{"formula": "Mg2ZnO3", "sg": "C2/m", "case": "-2% biaxial strain in the (010) plane", "xc": "PET-OMAD-S (machine-learned potential)", "energy relative to the unstrained structure [meV/atom]": 9.054, "half-trace of the in-plane stress tensor (compression negative) [GPa]": -7.710}
{"formula": "ordered In0.25Ga0.25Al0.5Sb", "sg": "Pm, no. 6", "case": "[001] axis strained uniaxially by -1%", "xc": "DFT (PBEsol)", "energy relative to the unstrained structure [meV/atom]": 0.686, "stress along the uniaxial loading direction (positive for tension) [GPa]": -0.706}
{"formula": "ordered Sn0.25Ge0.5Si0.25O2", "sg": "C2/m, no. 12", "case": "+1% biaxial strain in (001), no Poisson relaxation", "xc": "MACE-MPA-0 (machine-learned potential)", "energy relative to the unstrained structure [meV/atom]": 3.253, "half-trace of the in-plane stress tensor (compression negative) [GPa]": 5.145}
{"formula": "Cd2SeTe", "sg": "P3m1", "case": "+1.5% biaxial strain in the (0001) plane", "xc": "DFT (PBE)", "energy relative to the unstrained structure [meV/atom]": 2.952, "half-trace of the in-plane stress tensor (compression negative) [GPa]": 1.021}
{"formula": "tetragonal zirconia", "case": "[110] axis strained uniaxially by -0.75%", "xc": "DFT (PBEsol)", "energy relative to the unstrained structure [meV/atom]": 0.864, "stress along the uniaxial loading direction (positive for tension) [GPa]": -3.208}
{"formula": "antimony telluride", "case": "isolated sheet, biaxial in-plane strain ε = +1.5%", "xc": "DFT-LDA", "energy relative to the unstrained structure [meV/atom]": 3.579, "average in-plane stress σ2D (+ tensile, − compressive) [N/m]": 1.204}
{"formula": "InB2AlP4", "sg": "Amm2", "case": "+1% uniaxial strain along [001]", "xc": "PET-MAD-S 1.6+D3(BJ) (machine-learned potential)", "energy relative to the unstrained structure [meV/atom]": 0.984, "stress along the uniaxial loading direction (positive for tension) [GPa]": 1.893}
{"formula": "NiAgCu4Al2", "sg": "R3m", "case": "+1.6% uniaxial strain along [11-20]", "xc": "EAM (force field)", "energy relative to the unstrained structure [meV/atom]": -0.170, "stress along the uniaxial loading direction (positive for tension) [GPa]": 0.009}
{"formula": "CoSe", "sg": "Cmcm", "case": "-2% biaxial strain in the (001) plane", "xc": "MACE-MPA-0 (machine-learned potential)", "energy relative to the unstrained structure [meV/atom]": 8.611, "half-trace of the in-plane stress tensor (compression negative) [GPa]": -4.534}
{"formula": "Cd2HgS2Se", "sg": "P3m1, no. 156", "case": "+1.6% isotropic strain within the (0001) plane", "xc": "r2SCAN meta-GGA", "energy relative to the unstrained structure [meV/atom]": 3.585, "half-trace of the in-plane stress tensor (compression negative) [GPa]": 1.436}
{"formula": "Ba2CaMoO6", "sg": "Fm-3m, no. 225", "case": "+3% biaxial strain in (001), no Poisson relaxation", "xc": "PET-OMat-S (machine-learned potential)", "energy relative to the unstrained structure [meV/atom]": 20.30, "half-trace of the in-plane stress tensor (compression negative) [GPa]": 6.548}
{"formula": "AlB2P2As", "sg": "Imm2, no. 44", "case": "[010] axis strained uniaxially by -1%", "xc": "PET-OMAD-S (machine-learned potential)", "energy relative to the unstrained structure [meV/atom]": 0.858, "stress along the uniaxial loading direction (positive for tension) [GPa]": -1.931}
{"formula": "Sc2InGaO6", "sg": "Cm", "case": "-1.5% uniaxial strain along [010]", "xc": "MACE-MPA-0 (machine-learned potential)", "energy relative to the unstrained structure [meV/atom]": 1.208, "stress along the uniaxial loading direction (positive for tension) [GPa]": -2.105}
{"formula": "ordered SnS0.5Se0.5", "sg": "P4/mmm, no. 123", "case": "[100] axis strained uniaxially by +0.8%", "xc": "WC", "energy relative to the unstrained structure [meV/atom]": 0.334, "stress along the uniaxial loading direction (positive for tension) [GPa]": 0.471}
{"formula": "NiAu", "sg": "R-3m, no. 166", "case": "-2% isotropic strain within the (0001) plane", "xc": "MACE-MPA-0 (machine-learned potential)", "energy relative to the unstrained structure [meV/atom]": 10.03, "half-trace of the in-plane stress tensor (compression negative) [GPa]": -5.804}
{"formula": "TiCoNiSi6", "sg": "P3m1, no. 156", "case": "[1-100] axis strained uniaxially by -1%", "xc": "SevenNet-0 (machine-learned potential)", "energy relative to the unstrained structure [meV/atom]": 0.388, "stress along the uniaxial loading direction (positive for tension) [GPa]": -0.863}